- a-InGaZnO4 model prepared by cooling at 270 K/ps, O atom (bonded to 1 Ga and 2 Zn; 3.92 Å from the defect) at interstitial H (charge -1; as H on metal; nearest metals Ga at 1.6 Å, Ga at 2.0 Å, In at 2.6 Å, Zn at 3.5 Å and Zn at 3.5 Å): r2SCAN (remark: not checked against measurements; a learned potential made the glass; usually not the lowest form at this charge; without the cell's charged background, about 0.2 eV higher per unit of positive charge; with the core hole its sign may differ) initial-state O 1s binding-energy shift (relative to its element's mean in the defect-free film) -0.23 eV, initial-state O 1s binding-energy shift (relative to the same atom without the defect) -0.15 eV